DFT results

Calculations on Mn1 Nb1 O4 (P-1) with r2SCAN+U yield a density of 5.29 g/cc. Experiment gives Mn1 Nb1 O4 (rutile, P42/mnm) a density of 5.02 g/cm³ (293 K, pycnometry).
With r²SCAN, we obtain for O3 Sm2 (P6<sub>3</sub>22) a density of 6.92 g/cc and an energy above the lowest-energy combination of other phases of 437 meV per atom. In experiments on O3 Sm2 (B, monoclinic, C2/m), the density is 7.74 g/cm³.
Calculations on Ba1 Ni1 S2 (P4/nmm) with GGA-PBE yield a density of 4.95 g/cc, an energy above the lowest-energy combination of other phases of 27 meV per atom, an E<sub>coh</sub> of 4.42 eV/atom and a DOS at E<sub>F</sub> of 0.35 per eV per atom. In the lab, Ba1 Ni1 S2 (P4/nmm) shows a density of 4.94 g/cm³ (tetragonal, single crystal, directly measured density).
Calculations on Mn1 S4 Zn3 (P3m1) with r²SCAN yield a density of 3.93 g/cc, an energy above the lowest-energy combination of other phases of 10 meV per atom and an E<sub>coh</sub> of 3.44 eV/atom.
With r²SCAN, we obtain for C8 Ge2 V5 W5 (R3m) a density of 10.92 g/cc, an energy above the lowest-energy combination of other phases of 34 meV per atom, an E<sub>coh</sub> of 6.93 eV/atom and a DOS at E<sub>F</sub> of 0.42 per eV per atom.
With GGA-PBE, we obtain for F2 Pb1 (I4/mmm) a density of 8.85 g/cc, an energy above the lowest-energy combination of other phases of 249 meV per atom and an E<sub>coh</sub> of 3.88 eV/atom. When F2 Pb1 (phase not stated) is measured, the density is 8.37 g/cm³ (given as specific gravity) and the cohesive energy is 3.51 eV per atom (heats of formation).
Calculations on Br7 Mn2 Ru1 (C2/m) with r2SCAN+U+rVV10 yield a density of 4.72 g/cc and an energy above the lowest-energy combination of other phases of 31 meV per atom.
With r²SCAN, we obtain for Li10CuO4(O2)2 (P1) a density of 2.62 g/cc and an E<sub>coh</sub> of 3.76 eV/atom.
Calculations on CoMnO(AsO4) (C2/c) with r2SCAN+U yield a density of 4.76 g/cc.
With GGA-PBE, we obtain for B2 ThTe a density of 10.44 g/cc, an energy above the lowest-energy combination of other phases of -102 meV per atom, an E<sub>coh</sub> of 5.44 eV/atom and a DOS at E<sub>F</sub> of 0.49 per eV per atom. In the lab, it shows a density of 10.63 g/cm³ (CsCl type, X-ray density).
With r2SCAN+rVV10, we obtain for Ag3VO4 (I-42m) a density of 6.11 g/cc, an energy above the lowest-energy combination of other phases of 46 meV per atom and an E<sub>coh</sub> of 4.46 eV/atom.
Calculations on NaTl4O2Br (C2/c) with r2SCAN+rVV10 yield a density of 8.03 g/cc, an energy above the lowest-energy combination of other phases of 72 meV per atom and an E<sub>coh</sub> of 3.10 eV/atom.
Calculations on F6 Gd1 Na1 Rb2 (I4/m) with r2SCAN+rVV10 yield a density of 4.49 g/cc, an energy above the lowest-energy combination of other phases of 24 meV per atom and an E<sub>coh</sub> of 4.81 eV/atom.
Calculations on Ba2 Li1 N4 Re1 (P2<sub>1</sub>/m) with r²SCAN yield a density of 6.29 g/cc, an energy above the lowest-energy combination of other phases of -134 meV per atom and an E<sub>coh</sub> of 5.05 eV/atom.
With r2SCAN+rVV10, we obtain for Ba1 Be4 N4 Pd1 (P4/mcc) a density of 4.00 g/cc and an E<sub>coh</sub> of 4.90 eV/atom.
With r2SCAN+rVV10, we obtain for In4 Se3 (Pnnm) a density of 5.96 g/cc, an energy above the lowest-energy combination of other phases of 9 meV per atom and an E<sub>coh</sub> of 3.22 eV/atom.
With r2SCAN+U, we obtain for Ni1 O3 V1 (P-1) a density of 5.32 g/cc.
With r²SCAN, we obtain for O6 Re1 V2 (P4<sub>2</sub>/mnm) a density of 6.86 g/cc, an E<sub>coh</sub> of 6.07 eV/atom and a DOS at E<sub>F</sub> of 0.336 per eV per atom.
With r2SCAN+rVV10, we obtain for AgAlO2 (P63/mmc) a density of 6.35 g/cc, an energy above the lowest-energy combination of other phases of -60 meV per atom and an E<sub>coh</sub> of 5.38 eV/atom.
With r2SCAN+rVV10, we obtain for vacancy-ordered double perovskite K2PdCl6 (Fm-3m) a density of 2.96 g/cc, an energy above the lowest-energy combination of other phases of -118 meV per atom and an E<sub>coh</sub> of 3.02 eV/atom.
With r2SCAN+rVV10, we obtain for Mn1 O1 Si1 U1 (P4/nmm) a density of 8.84 g/cc, an energy above the lowest-energy combination of other phases of 92 meV per atom, an E<sub>coh</sub> of 5.86 eV/atom and a DOS at E<sub>F</sub> of 0.70 per eV per atom.
Calculations on Ge3 Mn8 Ni6 (Pm-3m) with r²SCAN yield a density of 7.03 g/cc, an energy above the lowest-energy combination of other phases of 406 meV per atom, an E<sub>coh</sub> of 3.72 eV/atom and a DOS at E<sub>F</sub> of 0.38 per eV per atom.
Calculations on Ag1 Mo1 Na1 O4 (Cmcm) with r²SCAN yield a density of 4.65 g/cc and an E<sub>coh</sub> of 4.76 eV/atom.
With r²SCAN, we obtain for B2 Os9 Si3 Ta3 (P-62m) a density of 17.38 g/cc, an energy above the lowest-energy combination of other phases of 1 meV per atom, an E<sub>coh</sub> of 7.71 eV/atom and a DOS at E<sub>F</sub> of 0.35 per eV per atom.